First-principles data

1. BiInNi2O6 (R3, #146), Pb_Bi, 1 of 4 replaced: PBEsol (remark: doubtful) density of electronic states g(E) within roughly 0.4 eV on either side of the Fermi level 0.425 states/eV per atom, spin polarization near EF -0.38 %, net magnetic moment of the simulation cell (spin only) 0.126 μ_B, largest on-site spin moment 0.618 μ_B
2. CaCuO2 (P4/mmm, #123), S_O, 1 of 16 replaced: r²SCAN density of electronic states g(E) within roughly 0.4 eV on either side of the Fermi level 0.181 states/eV per atom
3. BiInSb2Se6 (Cm, #8), ultrathin sheet, 1 layer thick: HSE06+D3 electron band mass 0.16 m_0
4. Cu9Zn2Ge (P4/mmm, #123): HISS density of electronic states g(E) within roughly 0.4 eV on either side of the Fermi level 0.202 states/eV per atom
5. Nb5WC3N3 (P3m1, #156), V_C^0 (site 1 of 3), vs. pure elements, 48 atoms/cell: PBEsol formation enthalpy 1.26 eV
6. NbRhAl2, (110) thin film, film thickness ~8 Å, plane indexed on the ordered lattice: MS-B86bl density of electronic states g(E) within roughly 0.2 eV on either side of the Fermi level 0.619 states/eV per atom
7. YRh4Ga2Al (R-3m, #166), (10-10) facet, 5.0 Å thick film: HSE12s density of electronic states g(E) within roughly 0.2 eV on either side of the Fermi level 0.409 states/eV per atom
8. InGa4AlSb6 (Cm, #8), (010) facet, 6.5 Å thick film: PBEsol electron affinity χ 4.45 eV
9. Hf4Zr3C7 (R-3m, #166), V_Zr^0 (site 2 of 2), vs. pure elements, 42 atoms/cell: PET-OMAD-S (machine-learned potential) formation enthalpy 9.39 eV
10. La2Au4AgGe3 (P-4m2, #115), V_Ge^0 (5-fold site), 30-atom simulation cell: r²SCAN (remark: doubtful: a reported test of magnetic order or of stability may not show what is said of it) average outward displacement of the defect's nearest neighbors -0.452 Å, largest host-atom relaxation distance 1.752 Å
11. Hf2ZrTiN2 (Amm2, #38), (010) facet, 7.5 Å thick film: r2SCAN+SOC theoretical band-gap energy 0.00 eV
12. NbMoSeTe3 (P3m1, #156): HSE06 largest on-site spin moment 0.660 μ_B